First-principles data

We ran r²SCAN+D3(BJ) on AgAu2CuIn4Te8 (Amm2) (remark: doubtful: it includes the strain energy of another functional's geometry) and found that its mixing enthalpy with respect to I-42m AuCuIn2Te4 and I-42m AuAgIn2Te4 is 2.438 meV per atom. We ran rev-vdW-DF2 on Ge6Ta2W(001) (C222) (20.1-Å-thick slab) and found that its density of states within about 0.2 eV of the Fermi energy is 0.486 states/eV per atom. When Pb3S2Se(010) (P2_1/m) (8.4-Å-thick slab) is calculated with HSE12s, the ionization potential (IP) is 5.01 eV. When AgAl5Co4(110) (P4/mmm) (8.0-Å-thick slab) is calculated with HISS, the computed energy band gap is 0.00 eV. We ran r²SCAN on Ag(Ge) in GeHfO3 (R3m) (site fraction 1/7) and found that its unit cell dimension a is 5.769 Å, its lattice parameter c is 7.345 Å, its avg. dopant–NN distance (3 neighbors) is 2.571 Å and its ΔV/V (per-atom volumes) is 0.333 %. We ran DSH on Al4Ga4NP7 (P1) and found that its computed widest band gap in the vicinity of the Fermi level is 1.164 eV and its computed electronic gap between occupied and empty levels is 1.164 eV. We ran PBEsol on CoMnNi2(100) (I4/mmm) (6.9-Å-thick slab) and found that its density of states within about 0.2 eV of the Fermi energy is 1.459 states/eV per atom, its spin polarisation near the Fermi level is -18.12 % and its largest atomic spin magnetic moment is 3.668 μ_B. When O4PuSr(11-20) (R-3m) (7.8-Å-thick slab) is calculated with HSE06, the ionization potential (IP) is 5.15 eV. When Ag2BaMg6 (P4/mmm) is calculated with PBEsol, the formation energy is -0.13 eV/atom. When Nb4Sn3 (I4/mmm) is calculated with r²SCAN, the unit cell dimension a is 3.604 Å and the lattice parameter c is 21.15 Å. When Hf(Li) in lithium (Li) (Immm) (site fraction 1/48) is calculated with LDA, the density of states within about 0.4 eV of the Fermi energy is 0.531 states/eV per atom. When Cd2HgSSe2(11-20) (P3m1) (10.6-Å-thick slab) is calculated with vdW-DF-cx (remark: doubtful: it includes the strain energy of another functional's geometry), the surface energy γ is 0.39 J/m².